First-principles data

Al (space group P4_132, cubic), (001) face, slab thickness = 10.4 Å
functional: mBEEF
E_vac − EF: 4.17 eV
expt.: Al (fcc, Fm-3m): work function 4.41 eV ((001) face)

Y5PdIn4 (space group P4/mmm), (110) surface, 5.0 Å film
functional: LDA
E_vac − EF: 2.88 eV

Y2GeSb (space group Cmcm, orthorhombic), (001) face, slab thickness = 8.2 Å
functional: HSE
E_vac − EF: 3.46 eV

Sr4Ag (space group Fdd2), (010) surface, 11.3 Å film
functional: r²SCAN
E_vac − EF: 2.51 eV

V3WRu2 (space group Cmmm, orthorhombic), (010) face, slab thickness = 19.1 Å
functional: r²SCAN
E_vac − EF: 4.79 eV

Y2NiSi2, (001) surface slab, thickness ≈ 9 Å, indices referred to the ordered cell
functional: r²SCAN
E_vac − EF: 3.02 eV

La2IrRhB2N2 (space group P-4m2), (001) surface, 7.5 Å film
functional: MGGAC
E_vac − EF: 1.69 eV

BaFeP (space group P4/nmm, tetragonal), (100) face, slab thickness = 9.5 Å
functional: GGA-PBEsol
E_vac − EF: 2.77 eV

VCr4Al, (101) surface slab, ~8 Å thick, outermost Cr replaced by Fe
functional: GGA-PBEsol
E_vac − EF: 4.38 eV

MgNi5 (space group Cmmm, orthorhombic), (010) face, slab thickness = 10.7 Å
functional: r²SCAN
E_vac − EF: 4.65 eV

TaRh (space group P2/m, monoclinic), (001) face, slab thickness = 18.1 Å
functional: r2SCAN+SOC
E_vac − EF: 4.50 eV

VSe5, Nb substituting for V in a sheet, 1 in 6
functional: GGA-PBEsol
remark: doubtful
E_vac − EF: 4.54 eV

ordered Hf0.25Zr0.5Ti0.25S2, neutral S monovacancy (site 1 of 8) in a sheet, periodic cell with 36 atoms
functional: GGA-PBEsol
E_vac − EF: 5.25 eV

IrRh8 (space group I4/mmm, tetragonal), (001) face, slab thickness = 7.6 Å
functional: mTASK
E_vac − EF: 4.57 eV

FeCoPt4Ni2 (space group I4/mmm), (100) surface, 7.6 Å film
functional: GGA-PBEsol
E_vac − EF: 5.27 eV

MnPdNiGa (space group I-4m2, tetragonal), (100) face, slab thickness = 7.6 Å
functional: HSE
E_vac − EF: 4.33 eV

Hf4VC5 (space group I4/mmm, tetragonal), (110) face, slab thickness = 9.1 Å
functional: rev-vdW-DF2
E_vac − EF: 4.15 eV

HfTiSi (space group P-62m, hexagonal), (10-10) face, slab thickness = 12.0 Å
functional: GGA-PBEsol
E_vac − EF: 3.90 eV

ScV2Ga4 (space group I4/mmm, tetragonal), (101) face, slab thickness = 8.0 Å
functional: WC
E_vac − EF: 4.69 eV

Sr2CuGaO3S (space group P4/nmm, tetragonal), (100) face, slab thickness = 5.8 Å
functional: GGA-PBEsol
E_vac − EF: 3.26 eV

YSc2Ir3 (space group P4/mmm, tetragonal), (110) face, slab thickness = 9.1 Å
functional: MGGAC
E_vac − EF: 4.04 eV

LaScNi2Sn2 (space group P-3m1, trigonal), (10-10) face, slab thickness = 7.6 Å
functional: r2SCAN+SOC
E_vac − EF: 4.59 eV

CoPS3 (space group C2/m, monoclinic), freestanding sheet, 1-layer slab
functional: LDA
E_vac − EF: 5.04 eV

Ba2SrMg (space group P4mm), (110) surface, 9.0 Å film
functional: GGA-PBEsol
E_vac − EF: 2.52 eV

bcc Cr, (311) face, slab thickness = 8.9 Å
functional: GGA-PBEsol
E_vac − EF: 4.12 eV
expt.: Cr (Im-3m): work function 4.4 eV (Richardson-Dushman fit, thermionic emission)

Mg2Zr2Zn, (001) film, about 10 Å thick (on the ordered crystal's own axes), with In for the outermost Mg
functional: vdW-DF2
E_vac − EF: 4.82 eV

ZrTa2Ir2Ga2 (space group R-3m, rhombohedral), (10-11) face, slab thickness = 11.1 Å
functional: r2SCAN+SOC
E_vac − EF: 4.65 eV

LaAg2Sn (space group P6_3/mmc, hexagonal), (10-10) face, slab thickness = 12.4 Å
functional: r2SCAN+SOC
E_vac − EF: 3.15 eV

Ba5Sr4Mg (space group P4/mmm, tetragonal), (101) face, slab thickness = 8.6 Å
functional: GGA-PBEsol
E_vac − EF: 2.47 eV

Rh2In2Sn (space group P4/mbm), (100) surface, 3.5 Å film
functional: HISS+SOC
remark: doubtful
E_vac − EF: 4.19 eV

TaNbCo (space group Fmmm, orthorhombic), (110) face, slab thickness = 4.3 Å
functional: HSE12
E_vac − EF: 4.03 eV

Ir5Pt (space group P4/mmm, tetragonal), (110) face, slab thickness = 7.7 Å
functional: r²SCAN
E_vac − EF: 5.65 eV